First-principles data

A (10-10) film of Ti3Ni3GeSi2 (about 10 Å thick (on the ordered crystal's own axes), with Pb for the outermost Si) was studied in HISS, where its calculated bandgap equals 0.00 eV.

Within HSE06 hybrid DFT, the (001) facet of ScNbGe [I4/mmm] (22.2 Å slab) is found to have a calculated bandgap of 0.00 eV.

Within r2SCAN meta-GGA, Hf8AlGa3N4 [R-3m] is found to have a calculated bandgap of 0.00 eV.

The (010) surface of OsBiSe [P21/c] (6.4 Å film) was studied in HSE06 hybrid DFT, where its calculated bandgap equals 0.59 eV.

Within HISS+SOC, a (11-20)-oriented film of Sr2LaTe3 (≈9-Å-thick layer, film plane {110} in the underlying cubic frame, outermost Sr exchanged for Ba) is found to have a calculated bandgap of 0.00 eV.

Gd2CuPtAl8Ge4 [C2/m] was studied in DFT (PBEsol), where its calculated bandgap equals 0.00 eV.

PdCuZnAl [P4mm] was studied in TASK, where its calculated bandgap equals 0.00 eV.

The (001) facet of RhGa4 [P-421c] (9.7 Å slab) was studied in HSE06 hybrid DFT, where its calculated bandgap equals 0.00 eV.

Within HSE06 hybrid DFT, the (100) facet of ThCr2Si2-type GdIr2Si2 (4.0 Å slab) (remark: not the ground state) is found to have a calculated bandgap of 0.00 eV.

Within HSE06 hybrid DFT, the (110) surface of RuAsSe [P21/c] (8.2 Å film) is found to have a calculated bandgap of 0.72 eV.

Within HSE06 hybrid DFT, MgCd2SSe2 [P3m1] is found to have a calculated bandgap of 1.11 eV.

Within MS-PBEl, a two-dimensional (2D) nanosheet of TiMo2S6 [Cm] (2 ML) (remark: doubtful: the gap is so narrow that the bands may be crossed or inverted) is found to have a calculated bandgap of 0.12 eV.

Within r²SCAN-L, AgInSn [F-43m] is found to have a calculated bandgap of 0.00 eV.

The (110) surface of Ti2Pd2GaBi [I-42d] (8.6 Å film) was studied in TASK, where its calculated bandgap equals 0.15 eV.

The (100) surface of BaZn2AsSb [P4/nmm] (9.7 Å film) was studied in r²SCAN+SOC, where its calculated bandgap equals 0.00 eV.

Within DFT (PBEsol), the (010) facet of HfZr2N [Immm] (4.4 Å slab) is found to have a calculated bandgap of 0.00 eV.

BaSnF6 [Fm-3m] was studied in HSE06 hybrid DFT, where its calculated bandgap equals 8.14 eV.

BaSrLa8Mg2 [I4/mmm] was studied in r2SCAN meta-GGA, where its calculated bandgap equals 0.00 eV.

Rh3Ni [Fmmm] was studied in HSE06 hybrid DFT, where its calculated bandgap equals 0.00 eV.

Within HISS, the (001) facet of KGaH2 [Cmcm] (18.0 Å slab) (remark: doubtful: the gap is so narrow that the bands may be crossed or inverted) is found to have a calculated bandgap of 0.06 eV.

Within r²SCAN+rVV10, the (110) facet of V2Al3 [P4132] (9.4 Å slab) is found to have a calculated bandgap of 0.00 eV.

The (110) facet of MgIrRhAl [F-43m] (10.7 Å slab) was studied in HSE12s, where its calculated bandgap equals 0.00 eV.

MgLaAu4Zn2 [R-3m] was studied in HSE06 hybrid DFT, where its calculated bandgap equals 0.00 eV.

A two-dimensional (2D) nanosheet of PbCdBr2I2 [C2/m] (4 ML) was studied in HSE06+D3(BJ), where its calculated bandgap equals 3.43 eV.

The (100) facet of Y5SiSe5 [C2/m] (12.1 Å slab) was studied in HISS, where its calculated bandgap equals 0.00 eV.

The (110) facet of ordered NbW0.5Mo0.5 [P4/mmm] (9.0 Å slab) was studied in DFT-LDA, where its calculated bandgap equals 0.00 eV.

Within DFT (PBEsol), the (100) facet of Pd5Ag4 [I4/mmm] (12.6 Å slab) is found to have a calculated bandgap of 0.00 eV.

The (010) facet of MgHg2Te3 [Cc] (6.9 Å slab) was studied in PBEsol+D3(BJ), where its calculated bandgap equals 1.41 eV.

Within HSE06 hybrid DFT, the (11-20) facet of TaNbC [P3m1] (7.8 Å slab) is found to have a calculated bandgap of 0.00 eV.

Within r²SCAN+D3(BJ)+SOC, KBiSTe [R3m] is found to have a calculated bandgap of 0.94 eV.

Within HSE06 hybrid DFT, the (100) facet of LaGaAl3 [I4mm] (6.4 Å slab) is found to have a calculated bandgap of 0.00 eV.

Within HSE06 hybrid DFT, the (11-20) facet of YbAl2Si2 [P-3m1] (16.5 Å slab) is found to have a calculated bandgap of 0.00 eV.